LiErNiSn (F-43m) by hybrid DFT (HSE06) => net moment 0.75 μB/atom
Al3Cu2Co (P3m1, #156), (11-20)-oriented surface, 5.4 Å thick by vdW-DF-cx => net moment 0.17 μB/atom
NiCoGe, (10-10) surface slab, around 11 Å in thickness, indices relative to the ordered structure's axes, outermost Co exchanged for Pt by DFT-PBEsol => net moment 0.04 μB/atom
Cr2Tl4F2ICl5 (C2/m, #12) by DFT (r2SCAN) => net moment 0.57 μB/atom